Crystal; Space group; System; Functional; Lowest zone-center optical phonon frequency (negative if imaginary) [cm⁻¹]
Cs3FO4; I4/mmm; keeping the Rb3O4F lattice; SevenNet-l3i5 (machine-learned potential); 17.45
LaRhTe; F-43m; -; LDA; 103.9
ordered Sn0.125Si0.375Ge0.5; P3m1; external pressure of 0.5 GPa; PBEsol; 43.58
CZn2; P63/mmc; -; HSE06; -34.60